First-principles data

SevenNet-0 (machine-learned potential) run on orthorhombic CoRu₂Si₃Ti₃ [Amm2] (remark: doubtful: the cell and its end members may not have kept one structure) finished: enthalpy of mixing ΔH_mix from the P-62m end members TiCoSi and TiRuSi = 3.224 meV/atom